First-principles data

At the transition-state theory with Eckart tunneling on ωB97M-V//ωB97X-D3(BJ) level, SiCl₄ + PH₃ → PH₂SiCl₃ + HCl (gas-phase protonolysis) (remark: this method missed its lab check on rates) shows a log₁₀[k_∞(100 °C)/(cm³ molec⁻¹ s⁻¹)] of -38.6, a log₁₀[k_∞(200 °C)/(cm³ molec⁻¹ s⁻¹)] of -33.1, a log₁₀[k_∞(300 °C)/(cm³ molec⁻¹ s⁻¹)] of -29.5 and a log₁₀[k_∞(400 °C)/(cm³ molec⁻¹ s⁻¹)] of -26.9. At the DD-PBE0 on HSE06 geometries level, the Na_C defect in diamond (carbon) (charge -2, spin 1/2, about C3v symmetry, nucleus: C with 4 C at 1.54 to 1.56 Å, 3.83 Å from the atom with the most spin, mean of 3 alike) shows an A_iso(¹³C) of 7.11 MHz, an anisotropic ¹³C HFC A_aniso (A∥ = A_iso + 2A_aniso) of 0.56 MHz and a spin density integrated over the atom's Voronoi cell of 0.003 electrons. At the rev-vdW-DF2 level, the band of the rock of CH3 bonded to Si (mixed with the antisymmetric Si-C stretch of CH3 bonded to Si; the 2nd highest in wavenumber of 3 such; 2 modes per cell) at the reacting site after the step Hf-O-H* + SiMe3(NMe2) → Hf-O-SiMe3* + HNMe2 (earlier: HfCl4 binds at O-H and loses Cl as HCl, then H2O replaces the grafted group's Cl with OH, releasing HCl (three times)) on α-cristobalite SiO₂(101) with a single-silanol density of 4.9 nm⁻² (1.6 nm² cell) (remark: not checked against measurements; another conformer than in r2SCAN+rVV10; the product may have lower forms) shows an IR intensity per cell with the field normal to the surface of 19 km/mol. According to HSE06, O-vacancy defect near the interface between HfO₂ and GaN(0001) (3.3 Å into the amorphous HfO2 from interface 1, the Ga face, (0001), of GaN against HfO2, at a site bonded to 4 Hf) (remark: one site in one model; one charge is only metastable; the glass itself may hold the carrier; not converged with the cell's size; this method missed its lab check) has a thermodynamic transition level ε(-1/-2) relative to the valence band maximum of amorphous HfO₂ of 4.47 eV and a thermodynamic transition level (-1/-2), energy below the conduction band minimum of amorphous HfO₂ of 1.09 eV. According to HSE06, N on O's site with added H near the interface of amorphous SiO2 on amorphous InGaZnO4 (model 2) (1.5 Å into the amorphous InGaZnO4 from interface 1) (remark: one site in one model; a metastable level; the glass itself may hold the carrier; the passivant doesn't stay bonded at the defect; a nearby site is lower; a lower state of another sort isn't counted; includes a wider rearrangement of the stack; an unsure charge correction; its depth differs with its charge; this method missed its lab check) has a thermodynamic transition level ε(+5/+4) relative to the valence band maximum of amorphous InGaZnO₄ of 2.20 eV. At the RPBE//rev-vdW-DF2 level, the reaction Ru(acac)2(CO)2* → Ru(CH3C(O)CC(CH3)O)(acac)(CO)2* + H* on Al-terminated RuAl(100) precovered with 11.2 H per nm² (1.61 nm² cell, acac: acetylacetonate) (remark: the barrier may be far too high, as the path may not begin at the reactant's lowest pose) shows an activation barrier relative to the adsorbed reactant of 1.89 eV and a transition-state destabilisation relative to the clean surface, both energies referenced to the gas (positive = less stable) of 0.20 eV. According to r2SCAN+rVV10 on rev-vdW-DF2 geometries, an ordered monolayer of the aminosilane C10H12F5NSi (O-H* + R-SiMe2(NMe2) → O-SiMe2R* + HNMe2, R = pentafluorophenyl) on hydroxylated α-Al2O3(0001), with 15.3 bridging OH per nm² (3.41 molecules per nm², 2 per cell) (remark: this kind of calculation missed its lab check; such changes were mostly too negative; includes a rearrangement of the surface) has a work function shift relative to the uncoated surface, from the vacuum potential step in the absence of band bending of 2.86 eV. At the r2SCAN+rVV10 level, the reaction O-H* + V(NMe2)4 → O-V(NMe2)3* + HNMe2 (first ligand exchange) on hydroxylated m-HfO₂(1̄11) (2.3 terminal OH nm⁻², 2.3 bridging OH nm⁻²) (1.31 nm² cell) shows a d(V-O) of the new bond, product of 1.79 angstrom. At the rev-vdW-DF2 level, an adlayer of NH₂ on Al-terminated D023-ZrAl₃(110) (1.47 nm² cell) (remark: not checked against measurements; the surface itself rearranges; at best metastable in rev-vdW-DF2; lies above a mixture of thinner and denser layers in rev-vdW-DF2; may be far too high, as forms that rebuild the surface were set aside) shows a ΔE_f per adsorbate at 15.0 nm^-2 vs. NH₃(g) and H₂(g), mean of -0.40 eV. According to DD-PBE0 on HSE06 geometries, the Cuᵢ defect in silicon (Si) (charge 0, spin 1/2, about Td symmetry, nucleus: Si with 4 Si at 2.36 to 2.39 Å and 1 Cu at 2.42 Å, 2.42 Å from the atom with the most spin, mean of 4 alike) (remark: probably depends on the cell's size) has a spin density integrated over the atom's Voronoi cell of 0.017 electrons. At the r2SCAN level, an O atom (bonded to 1 In and 3 Zn; 3.84 Å from the defect) at interstitial H (charge -1; as a hydroxyl; nearest metals Ga at 2.3 Å, Zn at 2.5 Å, Zn at 3.0 Å, In at 3.2 Å and Zn at 3.4 Å) in amorphous In-Ga-Zn oxide (In:Ga:Zn = 1:3:2) (remark: not checked against measurements; a learned potential made the glass; metals trap two of the electrons, and in HSE06 such forms are almost never as stable as charge +1; without the cell's charged background, about 0.2 eV higher per unit of positive charge; with the core hole its sign may differ) shows an initial-state contribution to the O 1s binding energy shift from the average over O atoms in the defect-free film of -0.13 eV and a ΔE_B(O 1s, initial state) with respect to the same site in the defect-free cell of 0.00 eV. According to rev-vdW-DF2//r2SCAN+rVV10, CF4 adsorbed on fluorinated anatase TiO2(101), with 5.2 terminal F and 5.2 bridging F per nm² (coverage 0.86 per nm², intact) (remark: not checked against measurements) has an E_slab+ads − E_slab − E_ads,free of -0.14 eV. At the HISS level, the Cr_Ti defect in tetragonal strontium titanate (net spin 0 μB at charge +2 and 1 μB at charge +1) (remark: the same atoms are lower as another defect; depends on the cell's size; may include a distortion of the host itself) shows a configuration coordinate displacement ΔQ for the +2/+1 transition of 2.12 amu^½ Å and a peak atomic displacement for the +2/+1 charge-state pair of 0.09 angstrom. At the r2SCAN level, a Ga atom (bonded to 4 O at 1.80 to 1.88 Å) in amorphous gallium zinc oxide with an atomic Ga:Zn ratio of 2:1 (defect-free, quenched sample 7) (remark: such values missed their lab check; a learned potential made the glass) shows a C_Q (e²qQ/h) of ⁷¹Ga of -9.7 MHz and an EFG tensor asymmetry of 0.71. According to r2SCAN+rVV10//rev-vdW-DF2, the decomposition of surface-bound CH₃CH₂I to surface-bound CH₂CH₂I and H on Mo(110) with 5.3 coadsorbed I atoms per nm² (1.12 nm² cell) (remark: the same calculation in rev-vdW-DF2 missed its lab check on clean surfaces' barriers; the barrier may be too high, as the path starts above the reactants' lowest state; any barrier to entering the layer is left out; the saddle is mainly another motion than the bond's breaking; further bonds break past the saddle) has a transition-state level on the energy profile, with the gas-phase reactant as zero of -0.22 eV. According to PBEsol, the step running along the [11̄1] direction on the (110) facet of tungsten disilicide (WSi₂) (C11b structure, unreconstructed, one layer high, from the vicinal (4 3 -1) surface with terraces 13.7 Å wide, second lowest-energy edge termination in PBEsol at midway chemical potentials, whose least coordinated atom is Si with 5 neighbours, with 1 more Si atom per period than the crystal and its terraces would have) (remark: such dipoles came out smaller than the few measured ones) has a step-edge dipole p_step per unit cell along the step (positive if the work function drops) of -0.463 D. At the HSE06 level, interstitial oxygen in amorphous indium gallium zinc oxide (In:Ga:Zn = 2:3:1) (mean over sites) (remark: a learned potential made the glass; not checked against measurements; it may sooner change its charge at most sites; a lower hop is often missed) shows a lowest single-hop barrier (charge 0, the O-O bond passes to another pair of O) of 1.42 eV. According to r2SCAN, Co substituting for Cu at the coincidence interface of Al-terminated θ-CuAl2(001) with Ti(0001) (one solute atom per 1.08 nm², matched at 3:15 surface cells, rotated by 15°, Ti strained by 0.1% and -3.6%) (remark: this method missed its lab check; an idealized interface, with no sites tried inside the Ti; the partner has distorted; the host has moments that may be an artifact; the interface was relaxed in a higher electronic state; the conductor would break within itself first; the fracture surfaces are metastable) has a Rice-Wang change in work of separation per solute atom, solute on the Ti fracture surface (negative if embrittling) of 1.89 eV and a change in the Griffith work of interfacial separation due to the solute (solute on the Ti fracture surface) of 0.28 J m⁻². According to rev-vdW-DF2, an ordered monolayer of the phosphonic acid C12H27O3P (R-PO(OH)2 → RPO3H* + ½ H2, R = dodecyl) on clean Ni(111) (3.21 molecules per nm², 1 per cell) (remark: this kind of calculation missed its lab check) has an adlayer thickness from the outermost atom of the uncoated surface to that of the adsorbates, disregarding hydrogen of 11.7 angstrom. At the r2SCAN level, Cu on Ga's site in zinc-blende GaP (F-43m) (net spin 2 μB at charge 0 and 1 μB at charge -1) shows a configuration coordinate displacement ΔQ for the 0/-1 transition of 1.28 amu^½ Å and a peak atomic displacement for the 0/-1 charge-state pair of 0.06 angstrom. According to r2SCAN on HSE06 geometries, the Os_Al defect in aluminum nitride (AlN) (charge 0, spin 1/2, about Cs symmetry) has a net unpaired spin on all aluminum atoms combined of 0.09 electrons, a net unpaired spin on all nitrogen atoms combined of 0.28 electrons and a net unpaired spin on all osmium atoms combined of 0.62 electrons. At the r2SCAN+rVV10 on rescaled r2SCAN geometries level, bromine trapped by the osmium vacancy in OsAl (Pm3̄m, no. 221) (Br next to 8 Al and 6 Os, including the vacancy's formation, Br taken from Br2 gas, removed Os referred to the pure element) (remark: not checked against measurements) shows a heat of solution without zero-point correction of 3.54 eV and a solution energy with zero-point vibrational energy (ZPVE) evaluated at the r2SCAN level of 3.55 eV. According to HSE06 on r2SCAN geometries, AlSb (F-43m) with Cd on 6.25% of the Al sites (1.1×10²¹ cm⁻³) (periodic array of neutral dopants, at the undoped r2SCAN+rVV10 lattice, no spin-orbit coupling) (remark: this method missed its lab check) has a calculated band gap change of the undoped host at the same hole concentration in a jellium background of 0.010 eV, a hole optical mass in the jellium-doped pure host at equal carrier density of 0.437 m₀ and a bare plasma energy of the undoped host with the same number of holes in jellium of 1.84 eV. At the PBEsol on r2SCAN geometries level, Pd_Ta substitutional defect in amorphous Ni₅₀Ta₅₀ (mean over sites) (remark: not checked against measurements; a learned potential made the glass; only 2 sites gave a value) shows a formation energy of the substitutional atom, bulk Pd and Ta references of -0.57 eV. According to ωB97M-V/C-PCM//B3LYP-D4, the Si(OH)₃–SbH₂ cluster model of Sb-doped silicon with its Si–Sb bond cleaved by OH⁻ in aqueous solution (3 further explicit waters, etchant at 1 mol/L, associative path) (remark: this method missed its lab check; in ωB97M-V/SMD it lies below a neighboring minimum, so is no barrier from that side) has a ΔG(isolated reactants → transition state 2) for cleavage of the Si–Sb bond at 25 °C of -20.9 kJ/mol. At the r2SCAN level, the (P_Se–O_Se) defect complex in 2H-tungsten diselenide (2H polytype, at the measured lattice, charge -1, C3v symmetry, local vibrational mode: the 5th highest of 5, mostly of atoms other than the defect's O and P, in a phonon gap) shows a maximum kinetic energy distribution (KED) fraction among the 3 tungsten atoms 2.07 Å from the defect's oxygen of 0.23, a fraction of the mode's kinetic energy on a W atom 2.07 Å from the defect's O atom (2nd largest fraction among 3 such atoms) of 0.22 and a squared amplitude of the normalised mass-weighted eigenvector on a W atom 2.07 Å from the defect O, 3rd largest of 3 such values of 0.21. At the HSE06 on r2SCAN geometries level, a Ga atom (bonded to 4 O; to 5 O without the defect; 3.38 Å from the defect) at an O vacancy (charge +2; the missing O was bonded to 1 Ga and 2 Zn; nearest metals Zn at 2.3 Å, Zn at 2.4 Å, Zn at 2.9 Å, Ga at 3.0 Å and Ga at 3.1 Å) in amorphous In-Ga-Zn oxide (In:Ga:Zn = 1:3:6) (remark: such values missed their lab check; a learned potential made the glass; includes a lasting rearrangement of the glass; the sign means little, as η is near 1) shows a C_Q (e²qQ/h) of ⁷¹Ga of -22.7 MHz. At the HSEsol level, the (V_Ge–V_Ge) defect complex in germanium (Ge) (in its lowest form at each charge) (remark: the spin is unsure) shows a (2-/0) CTL above the VBM of 0.15 eV, a pressure dependence of the (0/-2) level above E_V, d(E_T − E_V)/dP of -8 meV/GPa and a pressure dependence of the (0/-2) level depth below E_C, d(E_C − E_T)/dP of 57 meV/GPa. According to PBEsol on r2SCAN geometries, the Li_Al defect in Mo₃Al (Pm3̄n, no. 223) (rich limits set by the pure elements or spontaneous vacancies, ignoring other compounds) (remark: not checked against measurements) has a defect formation energy of dissolved Li, Mo-rich chemical potentials, bulk Li reference of 1.08 eV and a defect formation energy of dissolved Li, Al-rich chemical potentials, bulk Li reference of 2.03 eV. According to rev-vdW-DF2, SiBrI adsorbed on Mo/Si-terminated tetragonal MoSi2(110) (remark: some starts fell apart, so it may be short-lived) has a minimum adsorbate–surface Br–Mo distance of 2.63 angstrom, a d_min(Si_ads-Si_surf) of 2.36 angstrom, a minimum adsorbate–surface Si–Mo distance of 3.13 angstrom, a minimum adsorbate–surface I–Mo distance of 2.81 angstrom, an intra-adsorbate Br–Si bond length of 2.61 angstrom and an intra-adsorbate Si–I bond length of 2.86 angstrom. At the HISS + one-dimensional multiphonon theory with HSE06 coupling level, the (V_Si–S_C) defect complex in 4H-silicon carbide (on the hexagonal site of C and the quasi-cubic site of Si, net spin 2 μB at charge 0 and 1 μB at charge -1) (remark: the spin is unsure; from an extrapolated curve; such values missed their lab check badly, and real capture can be far faster) shows a direct multiphonon electron capture cross-section at 300 K, charge state 0 of 8.3e-20 cm². At the rev-vdW-DF2 level, the band of the bend of OH bonded to Ga and In (the higher in wavenumber of 2 such; one mode per cell) at the reacting site before the step O-MoO2Cl* + H2O → O-MoO2(OH)* + HCl (earlier: MoO2Cl2 binds at O-H and loses Cl as HCl) on amorphous InGaZnO4 with 6.9 OH per nm² (1.2 nm² cell) (remark: such values missed their lab check in r2SCAN+rVV10; one small patch, and a learned potential made the glass) shows a harmonic wavenumber of 1097 cm^-1.